Simulation summary

compound	system	functional	remark	result
three-step thermal ALD of NiSi using NiCl2(TMEDA) followed by Si2Cl6 and then H2 on the Ni/Si-terminated (111) face of NiSi	doses: 10 Pa for 2 s then 100 Pa for 10 s then 100 Pa for 10 s, with 5 s purges, tmeda: tetramethylethylenediamine	a mean-field microkinetic model on RPBE//rev-vdW-DF2 (worse than guessing on published processes)	this model missed its lab check; growth from the precursor alone may be false; the model has no sink for the precursor's carbon, so any that stays limits growth; some by-products' volatility is assumed; the precursor may be bound too weakly, as this method favours another spin; no growth of NiSi; that may be false, as this functional puts deposition too far uphill; not yet steady	net Ni growth per cycle at 200 °C 0.0061 atoms/nm²; net Si growth per cycle at 200 °C 0.00 atoms/nm²; net Ni growth per cycle at 300 °C 0.0060 atoms/nm²; net Si growth per cycle at 300 °C 0.00 atoms/nm²; net Ni growth per cycle at 400 °C 0.039 atoms/nm²; net Si growth per cycle at 400 °C 0.00 atoms/nm²
thermal NiSi2 ALD on Si-terminated NiSi2(111) with NiCl2(tmeda) as the nickel precursor and SiH3Cl as the subsequent co-reactant	doses: 10 Pa for 2 s then 100 Pa for 10 s, with 5 s purges, tmeda: tetramethylethylenediamine	a mean-field microkinetic model on RPBE//rev-vdW-DF2 (worse than guessing on published processes)	this model missed its lab check; growth from the precursor alone may be false; the model has no sink for the precursor's carbon, so any that stays limits growth; some by-products' volatility is assumed; the precursor may be bound too weakly, as this method favours another spin; saturation is unsure, as dense layers rebuild the surface; no growth of NiSi2; that may be false, as this functional puts deposition too far uphill	net Ni growth per cycle at 100 °C 0.00 atoms/nm²; net Si growth per cycle at 100 °C 0.00 atoms/nm²
thermal ALD of Ni2Si on Ni-terminated δ-Ni2Si(100) (axes b < a < c) from Ni(tmeda)Cl2, then Si3H8	doses: 10 Pa for 2 s then 100 Pa for 10 s, with 5 s purges, tmeda: tetramethylethylenediamine	a mean-field microkinetic model on rev-vdW-DF2 (worse than guessing on published processes)	this model missed its lab check; growth from the precursor alone may be false; the model has no sink for the precursor's carbon, so any that stays limits growth; some by-products' volatility is assumed; saturation is unsure, as dense layers rebuild the surface; by-products leave only because the model's crowding weakens their binding; self-limited growth, off the film's composition; the amount may depend on the film's assumed reach	net Ni growth per cycle at 100 °C 20 atoms/nm²; net Si growth per cycle at 100 °C 41 atoms/nm²; net Ni growth per cycle at 200 °C 28 atoms/nm²; net Si growth per cycle at 200 °C 56 atoms/nm²